Calculated properties

CuCl2·2H2O (Pmna)
functional: r2SCAN+rVV10 shifted to the HSE06 gap
refractive index along the a axis at 589 nm: 1.69
real part of the refractive index for E ∥ b at 589 nm: 1.72
RI at 589 nm (along c): 1.80
observed: refractive index 1.684 (single listed value), refractive index 1.684 (orthorhombic, at 589 nm, single value)